DFT results

As on Si's site next to a vacancy of O in alpha-quartz SiO2 (space group P3221) (net spin 0 μB at charge +1 and 1 μB at charge 0, in a metastable form at charge 0) was studied in HISS (remark: such values missed their lab check), where its relaxation energy in charge state +1, from the equilibrium geometry of charge state 0 equals 3.12 eV.

Within HISS, interstitial W in 4H-SiC (space group P63mc) (net spin 1 μB at charge +1 and 0 μB at charge 0) (remark: such values missed their lab check) is found to have a relaxation energy in charge state +1, from the equilibrium geometry of charge state 0 of 0.48 eV, a Huang–Rhys factor in charge state +1, starting from the geometry of charge state 0 of 12, an effective phonon energy at charge +1, +1/0 configuration coordinate of 36 meV, a relaxation energy in charge state 0, from the equilibrium geometry of charge state +1 of 0.44 eV, a Huang–Rhys factor in charge state 0, starting from the geometry of charge state +1 of 9.5 and an effective phonon energy at charge 0, +1/0 configuration coordinate of 40 meV.

Cd on Ga's site next to a vacancy of N in wurtzite GaN (space group P63mc) (net spin 0 μB at charge +2 and 1 μB at charge +1) was studied in DD-r²SCAN (remark: one charge is never the lowest (negative U); such values missed their lab check), where its relaxation energy in charge state +2, from the equilibrium geometry of charge state +1 equals 0.81 eV, its Huang–Rhys factor in charge state +2, starting from the geometry of charge state +1 equals 43, its effective phonon energy at charge +2, +2/+1 configuration coordinate equals 16 meV, its relaxation energy in charge state +1, from the equilibrium geometry of charge state +2 equals 0.93 eV, its Huang–Rhys factor in charge state +1, starting from the geometry of charge state +2 equals 45 and its effective phonon energy at charge +1, +2/+1 configuration coordinate equals 18 meV.

A pair made of Mg on the Zn site and a missing O atom (Mg_Zn–v_O) in monoclinic InGaZnO4 (space group P2/m, #10) (ordered-cation cell, O site, neighbours 3 In + 1 Zn, d_avg = 2.12 Å, M = 1 μB (q = +1), M = 0 μB (q = 0), metastable at q = 0) was studied in HISS (remark: one charge is never the lowest (negative U); the pair isn't bound at some charges; such values missed their lab check), where its relaxation energy in charge state +1, from the equilibrium geometry of charge state 0 equals 1.12 eV, its Huang–Rhys factor in charge state +1, starting from the geometry of charge state 0 equals 44, its effective phonon energy at charge +1, +1/0 configuration coordinate equals 21 meV, its relaxation energy in charge state 0, from the equilibrium geometry of charge state +1 equals 0.94 eV, its Huang–Rhys factor in charge state 0, starting from the geometry of charge state +1 equals 35 and its effective phonon energy at charge 0, +1/0 configuration coordinate equals 22 meV.

Within r2SCAN meta-GGA, N on the O site (N_O) in m-HfO2 (at the O site with 4 Hf neighbors (average distance 2.20 Å), spin moment 1 μB in the 0 charge state and 0 μB in the -1 charge state, with the 0 charge state in a metastable structure) (remark: one charge is never the lowest (negative U); from an extrapolated curve; such values missed their lab check) is found to have a relaxation energy in charge state 0, from the equilibrium geometry of charge state -1 of 0.93 eV and a Huang–Rhys factor in charge state 0, starting from the geometry of charge state -1 of 28.

Within DD-r²SCAN, Ge on the N site (Ge_N) in beta-Si3N4 (at the N site with 3 Si neighbors (average distance 1.73 Å), spin moment 0 μB in the +3 charge state and 1 μB in the +2 charge state, with the +3 charge state in a metastable structure) (remark: a lower electronic state was found; one charge is never the lowest (negative U); such values missed their lab check) is found to have a relaxation energy in charge state +3, from the equilibrium geometry of charge state +2 of 1.29 eV and a relaxation energy in charge state +2, from the equilibrium geometry of charge state +3 of 1.88 eV.

An interstitial H atom (H_i) in wurtzite AlN (overall spin moment 0 μB when the defect charge is +1, 1 μB when it is 0, metastable arrangement when it is +1) was studied in HSE06 hybrid DFT (remark: one charge is never the lowest (negative U); from an extrapolated curve; such values missed their lab check), where its relaxation energy in charge state 0, from the equilibrium geometry of charge state +1 equals 2.60 eV.

Within DD-r²SCAN, an interstitial Mn atom (Mn_i) in diamond cubic Si (net spin moment: 5 μB for charge +2, 4 μB for charge +1) (remark: such values missed their lab check) is found to have a relaxation energy in charge state +2, from the equilibrium geometry of charge state +1 of 0.08 eV, a Huang–Rhys factor in charge state +2, starting from the geometry of charge state +1 of 2.8, an effective phonon energy at charge +2, +2/+1 configuration coordinate of 27 meV, a relaxation energy in charge state +1, from the equilibrium geometry of charge state +2 of 0.07 eV, a Huang–Rhys factor in charge state +1, starting from the geometry of charge state +2 of 2.7 and an effective phonon energy at charge +1, +2/+1 configuration coordinate of 28 meV.

Within HISS, Y on the Al site (Y_Al) in α-Al2O3 (space group R-3c, #167) (net spin moment: 1 μB for charge +1, 0 μB for charge 0) (remark: from an extrapolated curve; such values missed their lab check) is found to have a relaxation energy in charge state +1, from the equilibrium geometry of charge state 0 of 1.57 eV and a Huang–Rhys factor in charge state +1, starting from the geometry of charge state 0 of 27.